Within r2SCAN meta-GGA, LuZnGa [#186] is found to have a bulk elastic modulus of 87 GPa.